{"compound": "rhombohedral Cs₆OBr₃", "space_group": "R3̄c", "method": "r2SCAN+rVV10", "magnitude of CQ(O) [MHz]": 0.043, "max. NQR freq. (O) [MHz]": 0.013, "electric field gradient (EFG) Vzz at bromine nuclei [×10²¹ V/m²]": -0.55, "EFG asymmetry parameter η at the Br site": 0.76, "magnitude of CQ(Br) [MHz]": 4.12, "max. NQR freq. (Br) [MHz]": 2.25}
{"compound": "TaMoB3", "space_group": "Cmcm", "method": "r2SCAN", "magnitude of CQ(Mo) [MHz]": 2.08, "max. NQR freq. (Mo) [MHz]": 0.580}
{"compound": "monoclinic La₆SbAs₃S₂", "space_group": "C2/m", "method": "r2SCAN+rVV10", "magnitude of CQ(S) [MHz]": 0.905, "max. NQR freq. (S) [MHz]": 0.465}
{"compound": "La6NiBi2", "space_group": "P-62m", "method": "r2SCAN+rVV10", "magnitude of CQ(Bi) [MHz]": 45.2, "max. NQR freq. (Bi) [MHz]": 7.13}
{"compound": "MnInF6", "space_group": "P-1", "method": "r2SCAN+U", "magnitude of CQ(In) [MHz]": 207, "max. NQR freq. (In) [MHz]": 34.5}
{"compound": "orthorhombic Zn₂Cu₂Ti", "space_group": "Immm", "method": "r2SCAN", "magnitude of CQ(Cu) [MHz]": 4.83, "max. NQR freq. (Cu) [MHz]": 2.44, "electric field gradient (EFG) Vzz at zinc nuclei [×10²¹ V/m²]": 4.65, "EFG asymmetry parameter η at the Zn site": 0.60, "magnitude of CQ(Zn) [MHz]": 13.7, "max. NQR freq. (Zn) [MHz]": 3.87}
{"compound": "ZrRuRhZn", "space_group": "Pmmm", "method": "r2SCAN", "magnitude of CQ(Zn) [MHz]": 3.14, "max. NQR freq. (Zn) [MHz]": 0.860}
{"compound": "orthorhombic SnGaIn", "space_group": "Fmmm", "method": "r2SCAN", "magnitude of CQ(Ga) [MHz]": 8.49, "max. NQR freq. (Ga) [MHz]": 4.48, "electric field gradient (EFG) Vzz at tin nuclei [×10²¹ V/m²]": -2.34, "EFG asymmetry parameter η at the Sn site": 0.72}
{"compound": "triclinic InBa₃N", "space_group": "P1̄", "method": "r2SCAN+rVV10", "magnitude of CQ(N) [MHz]": 0.288, "max. NQR freq. (N) [MHz]": 0.249}
{"compound": "orthorhombic Mn₂Ca₄O₇", "space_group": "Cmce", "method": "r2SCAN+U", "magnitude of CQ(Mn) [MHz]": 21.1, "max. NQR freq. (Mn) [MHz]": 5.73}
{"compound": "trigonal Ti₂LaBa₃O₉", "space_group": "P3̄m1", "method": "r2SCAN", "magnitude of CQ(Ti) [MHz]": 8.22, "max. NQR freq. (Ti) [MHz]": 1.76}
{"compound": "triclinic NpCoRbN₃", "space_group": "P1̄", "method": "r2SCAN", "magnitude of CQ(Co) [MHz]": 33.3, "max. NQR freq. (Co) [MHz]": 6.67}
{"compound": "cubic Al₅Bi₃O₁₂", "space_group": "Ia3̄d", "method": "r2SCAN", "magnitude of CQ(O) [MHz]": 1.13, "max. NQR freq. (O) [MHz]": 0.323}
{"compound": "orthorhombic BiPd₂Ba₂", "space_group": "Immm", "method": "r2SCAN+rVV10", "magnitude of CQ(Pd) [MHz]": 206, "max. NQR freq. (Pd) [MHz]": 61.3, "electric field gradient (EFG) Vzz at bismuth nuclei [×10²¹ V/m²]": -52.3, "EFG asymmetry parameter η at the Bi site": 0.51, "magnitude of CQ(Bi) [MHz]": 534, "max. NQR freq. (Bi) [MHz]": 87.1}
{"compound": "orthorhombic TaAuCs₂Se₄", "space_group": "Fddd", "method": "r2SCAN+rVV10", "magnitude of CQ(Ta) [MHz]": 286, "max. NQR freq. (Ta) [MHz]": 56.7, "electric field gradient (EFG) Vzz at selenium nuclei [×10²¹ V/m²]": 16.8, "EFG asymmetry parameter η at the Se site": 0.42}
{"compound": "La2Pd6SiB", "space_group": "R-3m", "method": "r2SCAN", "magnitude of CQ(B) [MHz]": 0.041, "max. NQR freq. (B) [MHz]": 0.020}
{"compound": "orthorhombic MnBi₂SbO₈", "space_group": "Cmmm", "method": "r2SCAN+U", "magnitude of CQ(Mn) [MHz]": 4.43, "max. NQR freq. (Mn) [MHz]": 1.18, "electric field gradient (EFG) Vzz at antimony nuclei [×10²¹ V/m²]": -6.04, "EFG asymmetry parameter η at the Sb site": 0.60, "magnitude of CQ(Sb) [MHz]": 79.2, "max. NQR freq. (Sb) [MHz]": 22.4}
{"compound": "CsBaPTe4", "space_group": "P21/m", "method": "r2SCAN+rVV10", "magnitude of CQ(Ba) [MHz]": 36.4, "max. NQR freq. (Ba) [MHz]": 18.2, "electric field gradient (EFG) Vzz at phosphorus nuclei [×10²¹ V/m²]": 0.98, "EFG asymmetry parameter η at the P site": 0.03}
{"compound": "monoclinic V₂PdTe₆", "space_group": "C2/m", "method": "r2SCAN+rVV10", "magnitude of CQ(V) [MHz]": 1.53, "max. NQR freq. (V) [MHz]": 0.321}
{"compound": "tetragonal GaRhNiLaSb", "space_group": "P4/nmm", "method": "r2SCAN", "magnitude of CQ(Ni) [MHz]": 2.17, "max. NQR freq. (Ni) [MHz]": 1.09, "electric field gradient (EFG) Vzz at rhodium nuclei [×10²¹ V/m²]": -2.49, "EFG asymmetry parameter η at the Rh site": 0.00, "electric field gradient (EFG) Vzz at gallium nuclei [×10²¹ V/m²]": 6.26, "EFG asymmetry parameter η at the Ga site": 0.00}
{"compound": "monoclinic C₈H₃NOS₂", "space_group": "P2₁/c", "method": "r2SCAN+rVV10", "magnitude of CQ(N) [MHz]": 4.01, "max. NQR freq. (N) [MHz]": 3.18}
{"compound": "Hf2Ru5B2As", "space_group": "P4/mbm", "method": "r2SCAN", "magnitude of CQ(B) [MHz]": 0.170, "max. NQR freq. (B) [MHz]": 0.087, "electric field gradient (EFG) Vzz at arsenic nuclei [×10²¹ V/m²]": 8.03, "EFG asymmetry parameter η at the As site": 0.00, "magnitude of CQ(As) [MHz]": 60.4, "max. NQR freq. (As) [MHz]": 30.2}
{"compound": "RbMoF4", "space_group": "P21/c", "method": "r2SCAN+U", "magnitude of CQ(Mo) [MHz]": 5.70, "max. NQR freq. (Mo) [MHz]": 1.67}
{"compound": "ullmannite-type PdSbTe", "method": "r2SCAN", "magnitude of CQ(Sb) [MHz]": 280, "max. NQR freq. (Sb) [MHz]": 83.9, "electric field gradient (EFG) Vzz at tellurium nuclei [×10²¹ V/m²]": 7.64, "EFG asymmetry parameter η at the Te site": 0.00}